First-principles data

We ran HSE06 + spin-orbit coupling on electrons in Bi3InSn2Se8 [C2/m] and found that its thermopower at 300 K for a doping level of 1e+18 cm⁻³ is -167 μV K⁻¹, its thermopower at 300 K for a doping level of 1e+19 cm⁻³ is -135 μV K⁻¹ and its thermopower at 300 K for a doping level of 1e+20 cm⁻³ is -25 μV K⁻¹.
When the Ga(2p) photoemission peak of cubic Ga$_{8}$As$_{7}$N [F$\bar{4}$3m] (reference: gallium, in space group 64) is calculated with r²SCAN, the electron binding energy with the Fermi level taken as zero is 1116.77 eV, the shift in binding energy is 0.37 eV, the initial-state contribution to the core-level shift is -0.24 eV and the final-state contribution to the CLS is 0.62 eV.